compound & symmetry & case & method & work function [eV] \\
\hline
(111) ZnCo$_{2}$Ge surface & #225 & Co termination above Ge & r2SCAN meta-GGA & 3.9 \\
Ti3Ni4 & R-3 & (11-20) surface, ending in 2 Ni over Ti & r2SCAN meta-GGA & 4.4 \\